Within HSE, Si on Al's site next to Zr on Al's site in wurtzite AlN (P63mc) (charge 0, spin 1, about C1 symmetry, nucleus: Al with 4 N at 1.84 to 1.90 Å, 3.22 Å from the atom with the most spin) (remark: the isotropic part lacks core polarization) is found to have a ²⁷Al isotropic hyperfine coupling constant of 11.3 MHz and an axial part b of the aluminum-27 hyperfine interaction (A∥ = A_iso + 2b) of 0.77 MHz.
The C-C pair (C_O–C_O) in alpha-aluminium oxide (R-3c) (charge -1, spin 1/2, about C1 symmetry, nucleus: Al with 5 O at 1.87 to 2.05 Å and 1 C at 1.92 Å, 2.76 Å from the atom with the most spin) was studied in r²SCAN on HSE06 geometries (remark: the isotropic part lacks core polarization), where its ²⁷Al isotropic hyperfine coupling constant equals 175 MHz and its axial part b of the aluminum-27 hyperfine interaction (A∥ = A_iso + 2b) equals 8.78 MHz.